Computed values

PBEsol on HSE06 geometries run on wurtzite GaN (space group P63mc), Fe on Ga's site next to In on Ga's site, charge 0, spin 5/2, about Cs symmetry, nucleus: Ga with 4 N at 1.93 to 1.96 Å, 3.22 Å from the atom with the most spin, mean of 2 alike (remark: the isotropic part lacks core polarization) finished: isotropic hyperfine parameter a(⁶⁹Ga) = 8.62 MHz, b(⁶⁹Ga) (axial hf term, A∥ = a + 2b) = 1.48 MHz
DD-PBE0 on HSE06 geometries run on beta-gallia (space group No. 12), Mo incorporated on the Ga sublattice (Mo_Ga), charge 0, spin 3/2, on the Ga site with 6 O at a mean 2.00 Å, about Cs symmetry, nucleus: Ga with 4 O at 1.82 to 1.86 Å, 3.37 Å from the atom with the most spin, mean of 2 alike (remark: the isotropic part lacks core polarization) finished: isotropic hyperfine parameter a(⁶⁹Ga) = 20.6 MHz, b(⁶⁹Ga) (axial hf term, A∥ = a + 2b) = 0.90 MHz